Computed values

chalcopyrite AgInSe2 (I-42d), +1% biaxial strain in the (001) plane by DFT-LDA -> lowest optical phonon at the zone centre (negative if imaginary) 27.97 cm⁻¹
zinc-blende GeSi, (110)-plane biaxial strain: +0.8% by Tersoff (force field) -> lowest optical phonon at the zone centre (negative if imaginary) 437.3 cm⁻¹
perovskite-type NbO3Rb (Amm2) by DFT (PBEsol) (remark: doubtful) -> lowest optical phonon at the zone centre (negative if imaginary) 28.67 cm⁻¹
BiSbTe3, free-standing 2D crystal by PET-OMAD-S (machine-learned potential) -> lowest optical phonon at the zone centre (negative if imaginary) 40.60 cm⁻¹
HfO6PbSrZr (I-4) by MACE-MPA-0 (machine-learned potential) -> lowest optical phonon at the zone centre (negative if imaginary) -85.31 cm⁻¹
ThTi2O6 (C2/c), +1% uniaxial strain along [010] by DFT (PBEsol) -> lowest optical phonon at the zone centre (negative if imaginary) 78.56 cm⁻¹, mean electronic relative permittivity 5.770, long-wavelength refractive index (mean over directions) 2.402
tin sulfide (SnS) (P63mc), at the lattice parameters of PbS by DFT-LDA -> lowest optical phonon at the zone centre (negative if imaginary) 41.46 cm⁻¹
NiAs-type AsTi, +1.6% equibiaxial strain in (0001), other strain components zero by DFT (PBE) -> lowest optical phonon at the zone centre (negative if imaginary) 178.1 cm⁻¹